Q: What does HSE06 give for a neutral Al-on-Ni antisite in intermetallic NbMoNi2Al4 [#115] (32-site supercell, all Δμ = 0 relative to the elemental phases) (remark: doubtful: it includes the strain energy of another functional's geometry)?
A: The formation energy is -1.1 eV.

Q: What does r²SCAN+D3(BJ) give for neutral H at an interstitial site in Hf2SnGeO8 [#10] (24-site supercell, all Δμ = 0 relative to the elemental phases)?
A: The formation energy is 1.2 eV.

Q: What does HISS give for Y2Sc4Sn3O2 (yttrium scandium tin oxide) [#139]?
A: The computed band gap is 0.0 eV.

Q: What does r2SCAN give for Hf5ZrIr4Cu2 [C2/m]?
A: The density is 15.14 g/cm³, the mean distance to the nearest neighbour is 2.801 Å, the lattice constant a is 9.140 Å, the lattice constant b is 6.568 Å, the lattice constant c is 7.236 Å and the β of the conventional cell is 108.4 °.